[r²SCAN] tetragonal KLiPa2S5 (space group I4/mcm): principal EFG component Vzz at the K site = -0.44 ×10²¹ V/m², asymmetry parameter of the electric field gradient at K = 0.00, absolute value of eQV_zz/h at the potassium nucleus = 0.640 MHz, highest NQR transition frequency for K = 0.320 MHz, principal EFG component Vzz at the Li site = -0.077 ×10²¹ V/m², asymmetry parameter of the electric field gradient at Li = 0.00
[r2SCAN+U] rhombohedral SrNi4O8 (space group R-3m): effective hole mass parallel to the ab plane = 2.5 mₑ, mh* along c = 32 mₑ
[r2SCAN+rVV10 shifted to the HSE06 gap] monoclinic KC6OF5·2H2O (space group C2/c): direct absorption edge (α = 1 μm⁻¹) = 4.91 eV, theoretical offset of the absorption onset above the band gap = 1.17 eV, direct absorption edge (α = 10 μm⁻¹) = 4.95 eV, absorption coefficient at 589 nm from direct transitions = 0.00 per μm, ideal solar cell efficiency η (thickness L = 0.5 μm, direct absorption) = 0.0 %
[r2SCAN+U+rVV10] triclinic C12H20N2NiO12 (space group P-1): average QTAIM charge of N = -1.35 e, average QTAIM charge of H = 0.47 e, average QTAIM charge of Ni = 1.43 e, average QTAIM charge of C = 0.60 e, average QTAIM charge of O = -1.28 e
[r2SCAN+rVV10] triclinic BaAg2GeTe3S (space group P1): ΔEf = -0.66 eV atom⁻¹
[r²SCAN] Sc2Rh2Zn (space group C2/c): C11 = 179 GPa, C12 = 90.5 GPa, C13 = 87.2 GPa, C22 = 174 GPa, C23 = 93.6 GPa, C33 = 138 GPa
[r²SCAN] monoclinic CeUO5 (space group C2/c): ΔEf = -3.40 eV atom⁻¹
[r²SCAN] Mg2AgGa5 (space group I4/mmm): width of the hyperbolic region = 0.00 eV, mean ε2 over 800–2500 nm (interband only, no Drude term) = 67
[r²SCAN] tetragonal ordered Hf0.8Ti0.2Zn (space group P4/mmm): elastic shear modulus = 54.9 GPa, Young modulus = 143 GPa, Poisson's ratio ν = 0.31, calculated density = 10.5 g/cm³, bulk modulus of elasticity = 123 GPa, universal elastic anisotropy index = 2.3
[r2SCAN+rVV10] tetragonal LaYBi (space group I4/mmm): mean ε2 over 800–2500 nm (interband only, no Drude term) = 24
[r²SCAN] trigonal CaPdIrO6 (space group P-31c): AFM–PM transition temperature TN = 50 K, mean-field ordering temperature = 60 K, ΘCW = -9.9 K, bandwidth of spin-wave excitations = 13 meV, max. magnon speed = 4.6 km s⁻¹
[r2SCAN+rVV10] monoclinic Y6Si2Te3S (space group C2/m): unscreened free-electron (Drude) plasma energy = 3.49 eV, minimum Drude plasma frequency over polarization directions = 2.67 eV, energy of the lowest-lying plasmon = 15.74 eV, solar energy absorption of an opaque layer = 62 %, daylight transmittance of a 10 nm film = 46 %, width of the hyperbolic region = 0.15 eV
[r²SCAN] Cu9ZnAl2 (space group P4/mmm): wavelength of the dip in reflectivity = 510 nm, reflectance at the dip = 41 %
[r²SCAN] hexagonal Hf4C2BiSb (space group P-6m2): elastic shear modulus = 64.3 GPa, Young modulus = 168 GPa, Poisson's ratio ν = 0.31, calculated density = 12.5 g/cm³, bulk modulus of elasticity = 144 GPa, universal elastic anisotropy index = 0.78
[r²SCAN] cubic Nb4Ga2C (space group Fd-3m): atomic volume = 15.2 Å³/atom
[r²SCAN] Ta2NbAu (space group Cmmm): width of the hyperbolic region = 0.00 eV, mean ε2 over 800–2500 nm (interband only, no Drude term) = 53
[r²SCAN] orthorhombic Ca2ZnMoN4 (space group Pmn2_1) (remark: elastically unstable): C44 = 52.0 GPa, C55 = 38.2 GPa, C66 = -8.7 GPa
[r2SCAN+U] Li2Co3O6 (space group Cc): ⟨V_Bader⟩(Li) = 3.0 Å³, ⟨V_Bader⟩(Co) = 6.9 Å³, ⟨V_Bader⟩(O) = 11.8 Å³
[r²SCAN] tetragonal Zr3C2N (space group I4/mmm) (remark: metallic, and in good metals electrons carry most of the heat): electronic heat conductivity λe at room temperature by the Wiedemann–Franz–Lorenz law = 47 W/(m K), B/G ratio = 1.32, vl = 8.49 km s⁻¹, S-wave velocity VS = 5.21 km s⁻¹, mean acoustic wave velocity = 5.75 km s⁻¹, θD = 734 K, minimal lattice thermal conductivity (k_min) = 1.9 W/(m K)
[r²SCAN] trigonal SrCaAl2Si2 (space group P-3m1): B0 = 58 GPa
[r²SCAN] monoclinic Ba5LaPt4 (space group C2/m): elastic shear modulus = 12.4 GPa, Young modulus = 32.1 GPa, Poisson's ratio ν = 0.29, calculated density = 7.03 g/cm³, bulk modulus of elasticity = 25.0 GPa, universal elastic anisotropy index = 0.50
[HSE] tetragonal Ba2PoF2 (space group I4/mmm): theoretical band gap = 2.83 eV
[r2SCAN+U] MgCoRuO6 (space group P-31c): local magnetic moment on Co = -0.04 μ_B, local magnetic moment on Ru = 0.71 μ_B
[r²SCAN] SrCu5Ga7 (space group Imm2): CIE L* = 87, CIE a* = 0.00, color parameter b* = 2, CIELAB chroma C* = 2
[HSE] monoclinic Rb3AcU2Te6 (space group C2/m): theoretical minimum direct band gap = 1.32 eV
[r²SCAN] triclinic AsS5Cl (space group P1): band gap Eg neglecting spin-orbit coupling (r2SCAN) = 2.22 eV
[r²SCAN] tetragonal W2Ru3Ga (space group P4/mmm), 99Ru Mössbauer spectroscopy: average Mössbauer isomer shift (IS) referenced to ruthenium metal = -0.14 mm/s
[r2SCAN + SOC] orthorhombic CaNi5 (space group Imma): orbital moment per Ca atom (M ∥ a) = -0.002 μ_B, Ca orbital magnetic moment (spin quantization axis along c) = -0.001 μ_B
[r²SCAN] rhombohedral Ca3Au2 (space group R-3): shortest Ca–Au bond length = 3.00 Å
[r2SCAN+U] Ba2MnSi2O7 (space group P-421m): mean local plus induced spin moment per Mn atom = 5 μ_B
[r²SCAN] orthorhombic MgIr6Al5 (space group Immm): atomic volume = 13.5 Å³/atom
[r²SCAN] zinc-blende Ge0.5Si0.5 (space group F-43m): ⟨V_Bader⟩(Ge) = 23.4 Å³, ⟨V_Bader⟩(Si) = 19.2 Å³